1. O2 adsorbed on Ru(0001) precovered with 1.9 acac per nm², 1.59 nm² cell, acac: acetylacetonate: RPBE//rev-vdW-DF2 (remark: the same calculation in rev-vdW-DF2 missed its lab check on clean surfaces; an adsorbed state may be short-lived) adsorption energy (negative if bound) -1.41 eV
2. gaseous SiH(OEt)2, name: diethoxohydridosilicon: ωB97M-V//ωB97X-D3(BJ) Si 3p share of the orbital emptied by vertical ionization 44 %, O 2p share of the orbital emptied by vertical ionization 22 %, Si 3s share of the orbital emptied by vertical ionization 19 %, H 1s share of the orbital emptied by vertical ionization 10 %, share of the orbital emptied by vertical ionization that lies outside the free atoms' occupied shells 5 %, root-mean-square radius of the orbital emptied by vertical ionization 1.7 Å
3. CH2C* on Mo(321): optB88-vdW//rev-vdW-DF2 (remark: the same calculation in rev-vdW-DF2 missed its lab check) formation energy (against CH4(g) and H2(g)) 1.18 eV
4. CoSi2 (space group Fm-3m), free-standing 1.12 nm thick (111) film, 11 atomic layers, both faces Si-terminated and cut 1.53 Å above the next Si layer, 300 K, current along [1-21]: r2SCAN (remark: not checked against measurements) ballistic conductance per width (Fermi level shifted by -0.2 eV) 11.5 G₀/nm, ballistic conductance per width (Fermi level shifted by -0.1 eV) 10.4 G₀/nm, ballistic conductance per width (Fermi level shifted by +0.1 eV) 10.4 G₀/nm, ballistic conductance per width (Fermi level shifted by +0.2 eV) 10.2 G₀/nm
5. 1H-MoSe2 monolayer, free-standing, with one top-side Se point vacancy and one Ru atom: rev-vdW-DF2 on r²SCAN+rVV10 geometries (remark: the same calculation in r2SCAN+rVV10 missed its lab check) binding energy (at its deepest site, against the free atom, positive if bound) 5.09 eV, energy relative to the free atom (at the transition state for passing through) -2.48 eV, energy relative to an adatom on the pristine sheet (at its deepest site) -2.29 eV, energy relative to an adatom on the pristine sheet (at the transition state for passing through) 0.32 eV
6. low-density a-InGaZnO4 (ρ = 4.75 g/cm³), O atom (bonded to 2 Ga and 1 Zn; 2.74 Å from the defect) at interstitial H (charge -1; as a hydroxyl; nearest metals Ga at 2.3 Å, In at 2.6 Å, Zn at 3.0 Å, Ga at 3.1 Å and In at 3.1 Å): HSE06 on r²SCAN geometries (remark: such values missed their lab check; a learned potential made the glass; metals trap two of the electrons, and in HSE06 such forms are almost never as stable as charge +1) quadrupole coupling C_Q of ¹⁷O 5.41 MHz
7. gas-phase reaction AgCl(PH3) → AgCl + PH3: a collision-limit estimate on CCSD(T)//PBE0-D3(BJ) (remark: not checked against measurements) log10 of an upper bound on the high-pressure rate constant in s⁻¹ (200 °C) 2.6, log10 of an upper bound on the high-pressure rate constant in s⁻¹ (300 °C) 5.1, log10 of an upper bound on the high-pressure rate constant in s⁻¹ (400 °C) 6.9
8. reaction Co(tmeda)Cl* → CoCl* + tmeda* on Al/Co-terminated CoAl(110), tmeda: tetramethylethylenediamine: harmonic transition-state theory on rev-vdW-DF2 (remark: this method missed its lab check on barriers; the program warned about an electronic state; only an estimate, as no saddle converged) log10 of the backward rate constant in s⁻¹ (300 °C, per site at unit coverages) 8.7
9. perovskite SrHfO3, (111) film at 0% biaxial strain, space group Pnma, pseudocubic axes a ≤ b ≤ c: PBEsol (remark: the same calculation in r2SCAN+rVV10 missed its lab check; r2SCAN+rVV10 missed a lab check of how strain shifts anatase's soft mode) soft-mode frequency along a 123 cm-1, soft-mode frequency along b 131 cm-1, soft-mode frequency along c 131 cm-1, soft-mode share of the ionic permittivity along a 0.26, soft-mode share of the ionic permittivity along b 0.12, soft-mode share of the ionic permittivity along c 0.12
10. Al(C2H5)3* decomposition to Al(C2H5)2* + C2H5* on an Al-terminated γ-TiAl(110) slab: harmonic transition-state theory on RPBE//rev-vdW-DF2 (remark: it probably has a faster way to split; a reactant or product has no intact minimum; the reactant is unbound in this method, so this means little) log10 of the forward rate constant in s⁻¹ (200 °C) 12.7, log10 of the forward rate constant in s⁻¹ (300 °C) 12.7, log10 of the forward rate constant in s⁻¹ (400 °C) 12.7
11. *SiClOH → *SiOH + *Cl on Mo5Si3(110) (Si-terminated): rev-vdW-DF2 (remark: this method missed its lab check) activation barrier from the adsorbed reactant 0.73 eV
12. bare Cu(111), reaction RuCp2 → Ru(C5H5)* + C5H5* (dissociative adsorption), 0.88 nm² cell: r²SCAN+rVV10 (remark: this method missed its lab check on barriers; a higher saddle may lie on the way; the saddle covers only a later part of the step; the saddle covers only part of the step) activation barrier (from the adsorbed state) 1.24 eV, transition-state energy (relative to the separated reactants) 0.43 eV, reverse barrier (from an intermediate) 1.09 eV, overall barrier (largest rise from any state to a later one) 1.24 eV
13. a-SiO2 (4.1 OH/nm²), reaction Ru(tmm)(CO)3 → Ru(tmm)(CO)2* + CO (Ru(tmm)(CO)3 = tricarbonyl(trimethylenemethane)ruthenium) at a full inhibitor layer of 2,2,6,6-tetramethyl-3,5-heptanedione (enol) (bound by Hthd + OH* → C11H19O2* + H2O; 1.4 per nm²), less one molecule per cell,, 1.45 nm² periodic slab model: ωB97M-V//r²SCAN+rVV10 (remark: not checked against measurements; from a constrained structure, not a true saddle; one patch of a glass that a learned potential made; the constraint may raise the top; the slab has a lower form) transition-state energy (relative to the separated reactants) 1.37 eV, activation barrier (from the adsorbed state) 2.25 eV, shift of the transition-state energy by the inhibitor (inhibited less uninhibited surface, each at its best site) 0.53 eV
14. C dangling bond (backed by three Si) near the interface of nitrided SiO2 on 4H-SiC(11-20), Δz = 0.8 Å into 4H-SiC from interface 2: HISS (remark: one site in one model; the same calculation in HSE06 failed its lab check) transition level above valence band of 4H-SiC (0/-1) 2.18 eV
15. pair of neutral S and Br atoms in vacuum, collision: head-on, energy: CM frame, electronic state: lowest found: scalar-relativistic LDA (remark: not checked against measurements) distance of closest approach (at 1 eV) 1.641 Å, distance of closest approach (at 3 eV) 1.581 Å, distance of closest approach (at 10 eV) 1.450 Å, distance of closest approach (at 30 eV) 1.265 Å, distance of closest approach (at 100 eV) 1.007 Å, distance of closest approach (at 300 eV) 0.745 Å
16. HNMe2 adsorbed on a free monolayer of MoS2, intact molecule, surface coverage 0.72 nm^-2: r²SCAN+rVV10 net Bader charge on the adsorbate 0.05 e, vacuum level shift on adsorption -0.39 eV